crystal & case & functional & remark & result \\
\hline
4H-SiC & C-site vacancy paired with P incorporated on the C sublattice, hexagonal and quasi-cubic C sites, net spin 1 μB at charge +2 and 0 μB at charge +1, metastable configuration at charge +2 & r2SCAN & such values missed their lab check & full width at half maximum of the emission band at 0 K for electron capture at charge +2 0.38 eV \\
2H-AlN & Cr incorporated on the Al sublattice, total magnetic moment 1 μB for q = +2 and 2 μB for q = +1 & HSE06 & such values missed their lab check & full width at half maximum of the emission band at 0 K for electron capture at charge +2 0.63 eV \\
baddeleyite-type HfO$_{2}$ & N at an interstitial site paired with Ti incorporated on the Hf sublattice, spin magnetic moments of 0 and 1 μB in charge states -1 and -2, respectively, metastable in charge state -1 & DD-r²SCAN & one charge is never the lowest (negative U); the host also self-traps holes; such values missed their lab check & PL FWHM (0 K, hole capture, initial charge -2) 0.54 eV \\
diamond cubic Si & substitutional Te impurity paired with a substitutional Te impurity, total magnetic moment 0 μB for q = +2 and 1 μB for q = +1 & HSE06 & it has rearranged away from the named sites; such values missed their lab check & full width at half maximum of the emission band at 0 K for electron capture at charge +2 0.05 eV; PL FWHM (0 K, hole capture, initial charge +1) 0.06 eV \\